Simulation summary

KIn₂Sn₂Cl₇ (Imm2) by r2SCAN+rVV10 shifted to the HSE06 gap => calculated absorption onset relative to the band gap 0.01 eV, direct absorption onset at α = 10 μm⁻¹ 2.76 eV, direct absorption coefficient at 589 nm 0.00 per μm, ideal PCE at 0.5 μm absorber thickness (direct transitions only) 13.3 %
Ti₂Rh₃Zn₂ (C2/m) by DFT-r2SCAN => imaginary part of the interband dielectric function at 3 eV 27, imaginary part of the interband dielectric function at 5 eV 9.9
LaRu (P6₃/mmc) by DFT-r2SCAN (remark: metallic, and in good metals electrons carry most of the heat) => κ_el at 300 K from the Wiedemann–Franz relation 54 W m⁻¹ K⁻¹, K/μ 3.87, longitudinal speed of sound 3.92 km s⁻¹, speed of sound (transverse waves) 1.72 km s⁻¹, mean sound velocity v_m 1.94 km s⁻¹, Debye temperature T_D 196 K, minimum lattice thermal conductivity 0.47 W m⁻¹ K⁻¹
Li₃AgO₃ (P4₂/mnm) by DFT-HSE06 => calculated minimum direct band gap 3.02 eV, calculated band gap with SOC 2.86 eV
KCdPuCl₆ (P-31c) by DFT-HSE06 => calculated minimum direct band gap 3.71 eV
YRh2Sb (P21/m) by DFT-r2SCAN => calculated band gap with SOC 0.00 eV
NiCoS₄ (P2₁/c) by DFT-r2SCAN => worst-axis resistivity scaling figure of merit ρ_0 × λ 73.0 ×10⁻¹⁶ Ω m², current spin polarization 100 %
KCu₂Se₂ (I4/mmm) by DFT-r2SCAN => Cu quadrupolar coupling magnitude 12.1 MHz, frequency of the uppermost Cu NQR line 6.06 MHz, V_zz at the Se nucleus -8.00 ×10²¹ V/m², η_Q(Se) 0.00
MnZn₂Ga (I4/mmm) by DFT-r2SCAN => average volume of manganese atoms by Bader partitioning 13.0 Å³, average volume of zinc atoms by Bader partitioning 14.2 Å³, average volume of gallium atoms by Bader partitioning 15.9 Å³
La₂Mg₄PdPt (Amm2) by DFT-r2SCAN => average volume of lanthanum atoms by Bader partitioning 26.5 Å³, average volume of magnesium atoms by Bader partitioning 12.7 Å³, average volume of palladium atoms by Bader partitioning 41.6 Å³, average volume of platinum atoms by Bader partitioning 43.6 Å³
Bi₄Ru₆O₁₉ (P1) by DFT-HSE06 => calculated minimum direct band gap 0.92 eV
PuSe₂Cl₄ (P-1) by r2SCAN+rVV10 => magnitude of m_s(Pu) with SOC 4.00 μ_B, net spin magnetic moment including spin–orbit interaction 4.37 μB per formula unit
caesium telluride (Pnma) by r2SCAN+rVV10 => average volume of cesium atoms by Bader partitioning 41.5 Å³, average volume of tellurium atoms by Bader partitioning 62.8 Å³
Na₂Cu₃O₄ (C2/m) by DFT-r2SCAN => CBM effective mass 2.80 m_0
AgNi₂GaF₈ (Cmmm) by r2SCAN+U => T_CW -24 K
Ti5Ni4Ir (P4/mmm) by DFT-r2SCAN => real relative permittivity (n² − k²) at 633 nm 4.4, imaginary part of the dielectric function at 633 nm 11